Simulation summary

Ni2PdGa3 [P4/mmm] was studied in DFT (r2SCAN), where its plasma frequency ωp equals 6.82 eV, its √⟨v_F²⟩ equals 7.77 ×10⁵ m/s, its electrical resistivity times electron MFP equals 8.37 ×10⁻¹⁶ Ω m², its ωp,min equals 6.54 eV, its maximum plasma frequency equals 6.96 eV and its resistivity–mean free path product along the best axis equals 7.79 ×10⁻¹⁶ Ω m².
Within DFT (r2SCAN), hexagonal intermetallic BaPt3AuGa [P-6m2] is found to have a plasma frequency ωp of 4.48 eV, a √⟨v_F²⟩ of 6.94 ×10⁵ m/s, an electrical resistivity times electron MFP of 17.8 ×10⁻¹⁶ Ω m², an ωp,min of 3.13 eV, a maximum plasma frequency of 6.38 eV and a resistivity–mean free path product along the best axis of 9.72 ×10⁻¹⁶ Ω m².
Within DFT (r2SCAN), tetragonal uranium nickel arsenide (UNi2As2) [P4/nmm] is found to have a plasma frequency ωp of 2.14 eV, a √⟨v_F²⟩ of 2.40 ×10⁵ m/s, an electrical resistivity times electron MFP of 28.1 ×10⁻¹⁶ Ω m², an ωp,min of 2.10 eV, a maximum plasma frequency of 2.16 eV and a resistivity–mean free path product along the best axis of 25.4 ×10⁻¹⁶ Ω m².
Within DFT (r2SCAN), cubic intermetallic YScMg4 [F-43m] is found to have a plasma frequency ωp of 3.80 eV, a √⟨v_F²⟩ of 3.70 ×10⁵ m/s, an electrical resistivity times electron MFP of 13.6 ×10⁻¹⁶ Ω m² and a transport spin polarization Pt of 13 %.
Cu2Au8Zn [C2/m] was studied in DFT (r2SCAN), where its plasma frequency ωp equals 7.67 eV, its √⟨v_F²⟩ equals 11.2 ×10⁵ m/s, its electrical resistivity times electron MFP equals 9.77 ×10⁻¹⁶ Ω m², its ωp,min equals 7.53 eV, its maximum plasma frequency equals 7.94 eV and its resistivity–mean free path product along the best axis equals 9.16 ×10⁻¹⁶ Ω m².
Ba3Cu4Zn2 [C2/m] was studied in DFT (r2SCAN), where its plasma frequency ωp equals 3.02 eV, its √⟨v_F²⟩ equals 3.90 ×10⁵ m/s, its electrical resistivity times electron MFP equals 23.2 ×10⁻¹⁶ Ω m², its ωp,min equals 2.11 eV, its maximum plasma frequency equals 3.81 eV and its resistivity–mean free path product along the best axis equals 17.0 ×10⁻¹⁶ Ω m².
Within r²SCAN+rVV10, tetragonal barium silver gold antimonide (BaAgAuSb2) [P4/nmm] is found to have a plasma frequency ωp of 4.03 eV, a √⟨v_F²⟩ of 6.88 ×10⁵ m/s, an electrical resistivity times electron MFP of 22.6 ×10⁻¹⁶ Ω m², an ωp,min of 2.44 eV, a maximum plasma frequency of 4.62 eV and a resistivity–mean free path product along the best axis of 17.3 ×10⁻¹⁶ Ω m².
tetragonal intermetallic GdY3Ag4 [P4/mmm] was studied in DFT (r2SCAN), where its plasma frequency ωp equals 4.14 eV, its √⟨v_F²⟩ equals 5.49 ×10⁵ m/s, its electrical resistivity times electron MFP equals 16.5 ×10⁻¹⁶ Ω m², its ωp,min equals 4.10 eV, its maximum plasma frequency equals 4.21 eV and its resistivity–mean free path product along the best axis equals 16.1 ×10⁻¹⁶ Ω m².
Mg3Hf2NbN6 [C2/m] was studied in DFT (r2SCAN), where its plasma frequency ωp equals 3.09 eV, its √⟨v_F²⟩ equals 4.96 ×10⁵ m/s, its electrical resistivity times electron MFP equals 26.7 ×10⁻¹⁶ Ω m², its ωp,min equals 2.19 eV, its maximum plasma frequency equals 4.01 eV and its resistivity–mean free path product along the best axis equals 16.7 ×10⁻¹⁶ Ω m².
orthorhombic yttrium gallium antimonide (Y5Ga2Sb2) [Cmce] was studied in r²SCAN+rVV10, where its plasma frequency ωp equals 1.30 eV, its √⟨v_F²⟩ equals 2.21 ×10⁵ m/s, its electrical resistivity times electron MFP equals 71.0 ×10⁻¹⁶ Ω m², its ωp,min equals 0.96 eV, its maximum plasma frequency equals 1.50 eV and its resistivity–mean free path product along the best axis equals 52.3 ×10⁻¹⁶ Ω m².
cubic nickel vanadium telluride (Ni3VTe4) [P-43m] was studied in DFT (r2SCAN), where its plasma frequency ωp equals 2.31 eV, its √⟨v_F²⟩ equals 3.29 ×10⁵ m/s, its electrical resistivity times electron MFP equals 31.6 ×10⁻¹⁶ Ω m² and its transport spin polarization Pt equals -19 %.
monoclinic intermetallic Y2IrGa6 [C2/m] was studied in DFT (r2SCAN), where its plasma frequency ωp equals 3.46 eV, its √⟨v_F²⟩ equals 4.54 ×10⁵ m/s, its electrical resistivity times electron MFP equals 19.9 ×10⁻¹⁶ Ω m², its ωp,min equals 3.22 eV, its maximum plasma frequency equals 3.88 eV and its resistivity–mean free path product along the best axis equals 15.7 ×10⁻¹⁶ Ω m².
Within DFT (r2SCAN), tetragonal yttrium rhodium selenide (Y5RhSe4) [I4/mmm] is found to have a plasma frequency ωp of 3.36 eV, a √⟨v_F²⟩ of 5.10 ×10⁵ m/s, an electrical resistivity times electron MFP of 24.2 ×10⁻¹⁶ Ω m², an ωp,min of 1.53 eV, a maximum plasma frequency of 3.97 eV and a resistivity–mean free path product along the best axis of 18.1 ×10⁻¹⁶ Ω m².
La2GaSn8 [P4/mmm] was studied in DFT (r2SCAN), where its plasma frequency ωp equals 4.67 eV, its √⟨v_F²⟩ equals 6.63 ×10⁵ m/s, its electrical resistivity times electron MFP equals 16.9 ×10⁻¹⁶ Ω m², its ωp,min equals 3.73 eV, its maximum plasma frequency equals 5.07 eV and its resistivity–mean free path product along the best axis equals 14.9 ×10⁻¹⁶ Ω m².
Within DFT (r2SCAN), orthorhombic dysprosium rhenium carbide (Dy2ReC2) [Pnma] is found to have a plasma frequency ωp of 2.51 eV, a √⟨v_F²⟩ of 3.13 ×10⁵ m/s, an electrical resistivity times electron MFP of 27.5 ×10⁻¹⁶ Ω m², an ωp,min of 2.22 eV, a maximum plasma frequency of 2.81 eV and a resistivity–mean free path product along the best axis of 21.2 ×10⁻¹⁶ Ω m².
Within DFT (r2SCAN), orthorhombic intermetallic Ti2RhPd2 [Cmcm] is found to have a plasma frequency ωp of 3.86 eV, a √⟨v_F²⟩ of 3.75 ×10⁵ m/s, an electrical resistivity times electron MFP of 13.1 ×10⁻¹⁶ Ω m², an ωp,min of 2.30 eV, a maximum plasma frequency of 4.45 eV and a resistivity–mean free path product along the best axis of 10.0 ×10⁻¹⁶ Ω m².
EuAs2O6 [P-31m] was studied in DFT (r2SCAN), where its plasma frequency ωp equals 0.87 eV, its √⟨v_F²⟩ equals 1.22 ×10⁵ m/s, its electrical resistivity times electron MFP equals 176 ×10⁻¹⁶ Ω m², its ωp,min equals 0.74 eV, its maximum plasma frequency equals 0.93 eV and its resistivity–mean free path product along the best axis equals 170 ×10⁻¹⁶ Ω m².
Within DFT (r2SCAN), cubic Laves phase ScCo2 is found to have a plasma frequency ωp of 3.59 eV, a √⟨v_F²⟩ of 2.69 ×10⁵ m/s, an electrical resistivity times electron MFP of 12.5 ×10⁻¹⁶ Ω m² and a transport spin polarization Pt of 37 %.
Within DFT (r2SCAN), Sr2Ca6Ni [Fm-3m] is found to have a plasma frequency ωp of 3.01 eV, a √⟨v_F²⟩ of 4.92 ×10⁵ m/s, an electrical resistivity times electron MFP of 27.7 ×10⁻¹⁶ Ω m² and a transport spin polarization Pt of 7 %.
Within DFT (r2SCAN), BiSc5Se4 [Immm] is found to have a plasma frequency ωp of 4.21 eV, a √⟨v_F²⟩ of 5.04 ×10⁵ m/s, an electrical resistivity times electron MFP of 14.9 ×10⁻¹⁶ Ω m², an ωp,min of 3.30 eV, a maximum plasma frequency of 4.91 eV and a resistivity–mean free path product along the best axis of 11.7 ×10⁻¹⁶ Ω m².
B2 NiGa was studied in DFT (r2SCAN), where its plasma frequency ωp equals 7.42 eV, its √⟨v_F²⟩ equals 7.90 ×10⁵ m/s and its electrical resistivity times electron MFP equals 7.13 ×10⁻¹⁶ Ω m².
tetragonal intermetallic Zr2TiGa2 [P4/mbm] was studied in DFT (r2SCAN), where its plasma frequency ωp equals 2.10 eV, its √⟨v_F²⟩ equals 2.14 ×10⁵ m/s, its electrical resistivity times electron MFP equals 26.3 ×10⁻¹⁶ Ω m², its ωp,min equals 1.67 eV, its maximum plasma frequency equals 2.29 eV and its resistivity–mean free path product along the best axis equals 22.1 ×10⁻¹⁶ Ω m².
trigonal copper zinc gallium fluoride (CuZnGaF6) [P-31c] was studied in DFT (r2SCAN), where its plasma frequency ωp equals 0.39 eV, its √⟨v_F²⟩ equals 1.47 ×10⁵ m/s, its electrical resistivity times electron MFP equals 753 ×10⁻¹⁶ Ω m², its ωp,min equals 0.37 eV, its maximum plasma frequency equals 0.39 eV and its resistivity–mean free path product along the best axis equals 751 ×10⁻¹⁶ Ω m².
Within DFT (r2SCAN), tetragonal strontium rhodium gallium silicide (SrRh2GaSi) [P4/nmm] is found to have a plasma frequency ωp of 4.30 eV, a √⟨v_F²⟩ of 5.73 ×10⁵ m/s, an electrical resistivity times electron MFP of 16.2 ×10⁻¹⁶ Ω m², an ωp,min of 3.79 eV, a maximum plasma frequency of 4.54 eV and a resistivity–mean free path product along the best axis of 13.9 ×10⁻¹⁶ Ω m².